* Li4OBr2 (space group I4/mmm): AFQMC cohesive energy 3.616 eV/atom
* BS (space group Fmm2): AFQMC cohesive energy 5.017 eV/atom
* Na2SeO4 (space group I-42m): AFQMC cohesive energy 3.758 eV/atom
* MgTe (space group Cmc21): AFQMC cohesive energy 3.058 eV/atom [experimental value: MgTe (phase not stated): cohesive energy 132 kcal/mol (four-coordinate structure)]
* CsRbHBr (space group R3m): AFQMC cohesive energy 2.436 eV/atom
* NaHF2 (space group R-3m): AFQMC cohesive energy 3.732 eV/atom
* Zn2SiO4 (space group I-42m): AFQMC cohesive energy 4.941 eV/atom
* InGaAlN3 (space group Cm): AFQMC cohesive energy 4.719 eV/atom
* Bi2S2Te (space group C2/m): AFQMC cohesive energy 3.000 eV/atom
* CaSO2 (space group Aea2): AFQMC cohesive energy 4.553 eV/atom
* LiAgC2 (space group P-6m2): AFQMC cohesive energy 4.564 eV/atom
* α-MgCl2: AFQMC cohesive energy 3.641 eV/atom [experimental value: cohesive energy 247.4 kcal/mol (298 K)]